According to PBEsol, the band of the S-H stretch of weakly hydrogen-bonded SH bonded to Si and Zn (one mode per cell) at the reacting site after the step S-H* + SiMe3(NMe2) → S-SiMe3* + HNMe2 on sphalerite-type ZnS(110) with a 2:1 mix of molecular and dissociated (SH + H) H2S, totaling one molecule per surface Zn (1.2 nm² per periodic cell) (remark: not checked against measurements; the product may have lower forms; rough, from few k-points) has an infrared intensity per cell, sum of the two in-plane polarizations of 500 km/mol.
At the r2SCAN ΔSCF on r2SCAN+rVV10 geometries level, a C atom (in C6H16HfN2; bonded to 3 H and N; one of 2 alike) of the adsorbed product of the step O-Hf(NEtMe)3* + H → O-Hf(NEtMe)2* + HNEtMe (earlier: Hf(NEtMe)4 binds at O-H and loses NEtMe as HNEtMe) on low-cristobalite SiO2 (101) facet terminated by single silanols at 4.9/nm² (surface coverage 0.61 nm⁻²) (remark: not checked against measurements; the product may have lower forms) shows a C 1s binding-energy shift relative to gas-phase Hf(NEtMe)4 (C bonded to 3 H and N), averaged over 4 atoms of this kind of 0.10 eV, an initial-state part of the C 1s shift relative to C bonded to 3 H and N in gaseous Hf(NEtMe)4, a mean over 4 such atoms of 0.46 eV and a screening contribution to the C 1s CLS relative to gas-phase TEMAHf (C bonded to 3 H and N, averaged over 4 such atoms) of -0.36 eV.
At the LDA level, monoclinic P21/c Hf0.5Zr0.5O2 with 3.12% cation-site Ba doping and 1.56% of O sites vacant for charge compensation (coherent with the (001) plane of the polar phase at +2% biaxial strain, in its own most stable orientation, one SQS supercell (Zr16Hf15BaO63)) (remark: not checked against measurements) shows an energy above the polar Pca2_1 film of -53.3 meV per formula unit.
At the DD-PBE0 on HSE06 geometries level, a substitutional Bi atom in diamond cubic Si [Fd-3m, no. 227] (charge 0, spin 1/2, about Td symmetry, nucleus: Si with 3 Si at 2.33 Å and 1 Bi at 2.63 Å, with the most spin, mean of 4 alike) (remark: the cell is far too small for this state; the isotropic part lacks core polarization) shows a ²⁹Si isotropic hf coupling (Axx + Ayy + Azz)/3 of -2.85 MHz and a b(²⁹Si) (A∥ = a + 2b) of -5.01 MHz.
At the rev-vdW-DF2 level, subsurface interstitial O under the Ru(10-10) surface (the most weakly bound atom of an adsorbed layer of 4.3 O atoms/nm² (3 per cell), with the others left on the surface, most stable site 2.15 to 4.3 Å deep) (remark: this method missed its lab check on pure metals) shows an energy referenced to oxygen adsorbed on the surface of 3.85 eV.
At the ωB97X-D3(BJ) level, the gas-phase oxidative addition Ru(CH3)Cp(CO) + CH3CH2I → Ru(C2H5)(CH3)CpI(CO) shows a C···I distance for the cleaved bond in the product of 3.10 angstrom, a Mayer's bond order for the ruptured carbon-iodine bond in the reaction product of 0.03, a Ru-C distance in the product (new bond) of 2.19 angstrom, a BO_Mayer(Ru–C) of the new bond in the product of 0.83, a Ru-I distance in the product (new bond) of 2.67 angstrom and a BO_Mayer(Ru–I) of the new bond in the product of 0.89.
At the ωB97X-D3(BJ) level, the transition state of the gas-phase reaction MoH2Cp2 + SiF(OSiH3)3 → MoH2CpF + Si(OSiH3)3(cyclo[CHCHCHCHCH]) (singlet path; second reactant: a molecular model of a fluoride; surface modeled: silica) shows a length of the developing silicon–carbon bond of 1.97 angstrom and a MBO of the forming Si–C bond of 0.81.
According to B3LYP-D4/C-PCM, the first transition state in the aqueous cleavage of the Al-O bond of Al(OH)2(H2O)-OAl(OH)2(H2O) (a cluster model of Al2O3) by acetic acid (3 further explicit waters, etchant at 1 mol/L, a path on which the metal first binds the new group; at this point: Al-O forms) has an Al-O bond distance (bond to the leaving group) of 1.812 angstrom, a magnitude of the unstable-mode frequency of 75 1/cm, a r(Al–O, forming) of 2.550 angstrom and an angle of the bond being formed to the leaving-group bond of 80 °.
According to r²SCAN, an O atom (of a hydroxyl; neighbours Ga at 1.90 Å (which has 4 O), Ga at 1.90 Å (4 O); H at 0.969 Å; 0.97 Å from the defect) at interstitial H (charge +1; as a hydroxyl; nearest metals Ga at 2.5 Å, Ga at 2.5 Å, Ga at 2.8 Å, Zn at 3.1 Å and Zn at 3.3 Å) in non-crystalline Ga-Zn oxide of metal composition Ga:Zn = 5:1 (remark: not checked against measurements; a learned potential made the glass; without the cell's charged background, about 0.2 eV higher per unit of positive charge; with the core hole its sign may differ) has an initial-state O 1s core-level binding energy shift relative to the O average in the defect-free film of 1.40 eV and an initial-state contribution to the O 1s binding energy shift, referenced to the same atom with no defect present of 1.91 eV.
At the r2SCAN+rVV10 level, a shorted metal-ferroelectric-metal structure of Pca2_1 ZrO2(001) with Cr(110) as top and bottom electrodes (8-cation-plane slab, chromium in the bcc structure strained in plane to fit the ferroelectric, abrupt interfaces, no domain walls, polarization taken relative to the cubic CaF2-type phase) (remark: not checked against measurements) shows a min. principal electrode strain for lattice matching to the film (tensile > 0) of -4.9 % and an upper principal value of the electrode's lattice-mismatch strain when fitted to the film (positive if stretched) of -0.3 %.
At the r²SCAN level, the Zn-doped Σ11(113)[1-10] symmetric tilt grain boundary in bcc Mo (Mo-site substitution, solute areal density 1.01 nm⁻²) shows a shortest Zn–Mo interatomic distance of 2.53 angstrom, a Bader partial charge on the Zn solute of -0.44 e and a Δδn (normal expansion, relative to clean GB) of -0.03 angstrom.
At the RPBE-D3(0) on r2SCAN+rVV10 geometries level, one NO molecule on free-standing monolayer h-BN with a ten-atom hole (two fused rings) whose 8 rim atoms each carry one H (the relaxed defect's two sides differ, and one is called the upper) (remark: r2SCAN+rVV10 missed its lab check on the few such cases measured; partly strain, at r2SCAN+rVV10's lattice constant) shows a barrier to pass through the sheet from its deepest physisorption well of 0.062 eV.
According to HSE06 ΔSCF on r2SCAN geometries, a Ga atom (with a share of the trapped electrons; neighbours O at 1.91, 1.93 and 1.98 Å; nearest metal Ga at 2.45 Å; 2.26 Å from the defect) at an O vacancy holding one H (charge -1; as H on metal; the missing O was bonded to 2 In and 2 Ga; nearest metals Ga at 2.3 Å, In at 2.3 Å, Ga at 2.5 Å, In at 2.7 Å and Ga at 2.8 Å) in amorphous In-Ga oxide (In:Ga = 1:1) (remark: not checked against measurements; a learned potential made the glass; it may ionize in a larger cell; metals trap two of the electrons, and in HSE06 such forms are almost never as stable as charge +1; without the cell's charged background, about 0.2 eV higher per unit of positive charge) has a XPS chemical shift ΔEb of the Ga 2p level relative to its mean in the defect-free film of -1.11 eV.
According to HSE06 on r2SCAN+rVV10 geometries, a vacuum-separated Hf0.5Zr0.5O2 (010) slab containing 6 cation planes and constructed from the non-centrosymmetric orthorhombic structure (space group Pca2_1) (polarization along c, alternating Hf/Zr cation planes, 1×2 cell, bare surfaces) (remark: not checked against measurements; it may have no barrier to the lower form; only metastable; the k-mesh can miss a band edge) has an electron affinity χ referenced to the bulk CBM on the side with the higher vacuum level of 3.58 eV and an E_vac − E_CBM(bulk) at the face with the lower vacuum level of 2.73 eV.
According to PBEsol on rescaled r2SCAN geometries, a freestanding 1.11 nm thick membrane with (10-10) surface orientation, made of Ni2Al3 [P-3m1, no. 164] (10-atomic-layer slab, Al termination on both surfaces, 300 K, current ∥ [1-210]) (remark: not checked against measurements) has a ballistic conductance per unit width of 6.95 G₀/nm, a ballistic conductance normalised to cross-sectional area of 0.486 ×10¹⁵ S/m², a ballistic G/A as a fraction of the bulk value of 0.815 and a relative conductivity σ/σ_bulk (constant-τ approximation, same τ for both) of 0.748.
According to RPBE ΔSCF on r2SCAN+rVV10 geometries, a C atom (bonded to 2 H, N and C) of intact adsorbed (3-aminopropyl)triethoxysilane on Cu(111) (clean surface) (surface coverage 0.67 nm⁻²) (remark: its lab check passed, but had no case like this) has a BE(C 1s) relative to the Fermi edge with single-line experimental calibration of 285.82 eV.
At the r²SCAN level, an extra Co atom in amorphous Zn2SiO4 (mean over cells' lowest sites) (remark: not checked against measurements; a learned potential made the glass) shows an ε(3+/2+) − Ev of 0.02 eV.
According to HSE06, a Cd dopant on an In site in bixbyite In2O3 (In site type: 6 × O at mean 2.19 Å, spin polarization 1 μB at q = 0 and 0 μB at q = -1) has an offset ΔQ of the potential energy curve minima for charge states 0 and -1 of 1.51 amu^½ Å and a ΔR_max between charge states 0 and -1 of 0.10 angstrom.
At the r²SCAN level, vacancy-assisted Hf migration in RuTi [Pm-3m, no. 221] (starting from an Hf_Ru–V_Ru pair, whose minimum-energy arrangement puts Hf on the Ti sublattice) (remark: a structure wasn't relaxed in its final electronic state) shows a Bader charge on Hf at the saddle point of 1.30 e, a local magnetic moment on Hf in the transition state of 0.1 μB, a relaxation volume ΔV_rel at the transition state of 11.1 Å^3, a minimum Hf-Ru distance at the transition state of 2.46 angstrom and a minimum Hf-Ti distance at the transition state of 2.76 angstrom.
According to RPBE//rev-vdW-DF2, the reaction Si2Cl6* → SiCl2SiCl3* + Cl* on Si-terminated NbSi2(10-12) precovered with 3.9 CH3O per nm² (1.53 nm² cell) (remark: the layer rearranges into a higher form than its reference, and a lower one may exist; any barrier to entering the layer is left out) has a transition-state energy relative to the gas-phase reactant of 1.55 eV.
According to harmonic transition-state theory on rev-vdW-DF2, Ta(CH3O)4(NH2)* → Ta(CH3O)4(NH)* + H* on the N-terminated ε-TaN(10-11) surface (remark: this method missed its lab check on barriers) has a log10 of the site-normalized backward rate constant in s⁻¹ at unit coverages, 300 °C of -4.5.
According to HSE06, La on Hf's site next to N on O's site in HfO2 [Pca21] (in its lowest form at each charge) (remark: the supercell may bias an open shell's anisotropy; its two charges lie on unlike sites or axes; a charge isn't stable at this strain; not checked against measurements) has an ε(+1/0) − E_VBM at -2% biaxial (001) strain of 1.776 eV.
At the PBE0-D3(BJ)//ωB97X-D3(BJ) level, the vapor-phase ligand metathesis of InCl3 with SiF4 giving InCl2F and SiClF3 (remark: not checked against measurements; the saddle lies below the separated products; part of the path wasn't followed, so the barrier may be higher) shows an enthalpy change from the separated reactants to the singlet activated complex at 298 K of 58.9 kJ mol⁻¹.
At the RPBE//r2SCAN+rVV10 level, the etch step I(g) → I (on its neighbour Ge), with the surface's Ge-Ge (the named bond) parted, which frees GeI3 (the first reaction of I• near the Ge-Ge back bond of (*Ge)GeI3) on Ge(111) terminated with one H per outermost Ge atom (1.25 nm² slab cell) (remark: not checked against measurements; without the halogen atom's spin-orbit coupling) shows a binding energy of the reactant on the surface before reaction (negative if bound) of -0.21 eV and a reaction energy from the separated reactants to the product of -1.16 eV.